{"formula": "Sc4Pt3In", "sg": "R-3m", "xc": "PET-OMat-S (machine-learned potential)", "arithmetic mean of the Voigt and Reuss shear moduli [GPa]": 24.10, "aggregate Young's modulus Y (VRH) [GPa]": 67.47, "elastic stiffness c11 [GPa]": 162.2, "elastic stiffness c12 [GPa]": 98.36, "elastic stiffness c13 [GPa]": 79.85, "elastic stiffness c33 [GPa]": 170.3}
{"formula": "Sr3Ca3Zn2", "sg": "P2/m", "xc": "PET-OMat-S (machine-learned potential)", "arithmetic mean of the Voigt and Reuss shear moduli [GPa]": 11.53, "aggregate Young's modulus Y (VRH) [GPa]": 28.47, "relative energy vs. Pmma ordering [meV atom⁻¹]": -0.095, "polycrystalline Poisson's ratio ν (Hill average)": 0.234, "longitudinal sound velocity v_l (polycrystalline) [km/s]": 3.421, "transverse sound velocity v_t of the polycrystalline aggregate [km/s]": 2.015}
{"formula": "GeSnTe2", "sg": "P4/mmm", "xc": "r2SCAN", "arithmetic mean of the Voigt and Reuss shear moduli [GPa]": 35.93, "aggregate Young's modulus Y (VRH) [GPa]": 86.16, "elastic stiffness c11 [GPa]": 92.56, "elastic stiffness c12 [GPa]": 48.28, "elastic stiffness c13 [GPa]": 1.54, "elastic stiffness c33 [GPa]": 141.7}
{"formula": "InGa6As7", "sg": "R3m", "xc": "MACE-MPA-0 (machine-learned potential)", "arithmetic mean of the Voigt and Reuss shear moduli [GPa]": 28.44, "aggregate Young's modulus Y (VRH) [GPa]": 73.57, "elastic stiffness c11 [GPa]": 105.2, "elastic stiffness c12 [GPa]": 39.25, "elastic stiffness c13 [GPa]": 31.80, "elastic stiffness c33 [GPa]": 117.9}
{"formula": "CdI2-type HfS2", "xc": "rev-vdW-DF2", "arithmetic mean of the Voigt and Reuss shear moduli [GPa]": 27.59, "aggregate Young's modulus Y (VRH) [GPa]": 66.93, "elastic stiffness c11 [GPa]": 144.9, "elastic stiffness c12 [GPa]": 27.07, "elastic stiffness c13 [GPa]": 8.55}
{"formula": "V5Ag7", "sg": "C2/m", "xc": "PET-OMat-S (machine-learned potential)", "arithmetic mean of the Voigt and Reuss shear moduli [GPa]": 30.15, "aggregate Young's modulus Y (VRH) [GPa]": 81.96, "polycrystalline Poisson's ratio ν (Hill average)": 0.359, "longitudinal sound velocity v_l (polycrystalline) [km/s]": 4.003, "transverse sound velocity v_t of the polycrystalline aggregate [km/s]": 1.876, "Debye temperature (elastic) [K]": 247.9}
{"formula": "Ti3Te4", "sg": "R-3", "xc": "r2SCAN", "arithmetic mean of the Voigt and Reuss shear moduli [GPa]": 8.52, "aggregate Young's modulus Y (VRH) [GPa]": 23.45, "elastic stiffness c11 [GPa]": 50.17, "elastic stiffness c12 [GPa]": 17.92, "elastic stiffness c13 [GPa]": 26.03, "elastic stiffness c33 [GPa]": 44.98}
{"formula": "Lu2SSe2", "sg": "C2/m", "case": "C2/m ordering", "xc": "SevenNet-l3i5 (machine-learned potential)", "arithmetic mean of the Voigt and Reuss shear moduli [GPa]": 26.74, "aggregate Young's modulus Y (VRH) [GPa]": 67.65, "Γ-point frequency of the computational cell's topmost phonon branch [cm^-1]": 301.3, "relative energy vs. Immm ordering [meV atom⁻¹]": -16.92, "polycrystalline Poisson's ratio ν (Hill average)": 0.265, "longitudinal sound velocity v_l (polycrystalline) [km/s]": 3.537}
{"formula": "Zn2Al2S2Se3", "sg": "P-3m1", "xc": "r2SCAN+D3(BJ)", "arithmetic mean of the Voigt and Reuss shear moduli [GPa]": 24.07, "aggregate Young's modulus Y (VRH) [GPa]": 61.02, "elastic stiffness c11 [GPa]": 116.1, "elastic stiffness c12 [GPa]": 41.62, "elastic stiffness c13 [GPa]": 14.31}
{"formula": "Ag12Sn2BiPb", "sg": "I4/mmm", "xc": "MACE-MPA-0 (machine-learned potential)", "arithmetic mean of the Voigt and Reuss shear moduli [GPa]": 14.22, "aggregate Young's modulus Y (VRH) [GPa]": 39.64, "elastic stiffness c11 [GPa]": 83.39, "elastic stiffness c12 [GPa]": 47.45, "elastic stiffness c13 [GPa]": 55.51, "elastic stiffness c33 [GPa]": 74.86}
{"formula": "MoRu4Co3", "sg": "Cmm2", "xc": "PET-OMat-S (machine-learned potential)", "arithmetic mean of the Voigt and Reuss shear moduli [GPa]": 128.2, "aggregate Young's modulus Y (VRH) [GPa]": 326.7, "polycrystalline Poisson's ratio ν (Hill average)": 0.274, "longitudinal sound velocity v_l (polycrystalline) [km/s]": 6.130, "transverse sound velocity v_t of the polycrystalline aggregate [km/s]": 3.421, "Debye temperature (elastic) [K]": 484.4}
{"formula": "Ni4PtAl3", "sg": "P4/mmm", "xc": "PET-OMat-S (machine-learned potential)", "arithmetic mean of the Voigt and Reuss shear moduli [GPa]": 73.27, "aggregate Young's modulus Y (VRH) [GPa]": 193.1, "elastic stiffness c11 [GPa]": 269.1, "elastic stiffness c12 [GPa]": 107.0, "elastic stiffness c13 [GPa]": 157.1, "elastic stiffness c33 [GPa]": 210.7}